Calculated properties

* TiFe6Al6 (#71): r²SCAN, from the optical spectrum conduction-electron plasma energy 2.92 eV
* TiW3 (#71): r²SCAN, from the optical spectrum conduction-electron plasma energy 5.78 eV
* La2Sb (I4/mmm), wavelength: 520, thickness: 10: r²SCAN+rVV10, from the optical spectrum conduction-electron plasma energy 3.06 eV
* Ni2N (P4/mmm): r²SCAN+rVV10, from the optical spectrum conduction-electron plasma energy 5.03 eV
* CoTi4Se8 (C2/m), wavelength: 633, thickness: 10: r²SCAN, from the optical spectrum conduction-electron plasma energy 1.92 eV
* SrSc2O2 (#139): r²SCAN+rVV10, from the optical spectrum conduction-electron plasma energy 2.78 eV
* Mg5Ta3N8 (R-3m), wavelength: 633, thickness: 10: r²SCAN, from the optical spectrum conduction-electron plasma energy 3.33 eV
* HfNiGa (#189): r²SCAN, from the optical spectrum conduction-electron plasma energy 3.06 eV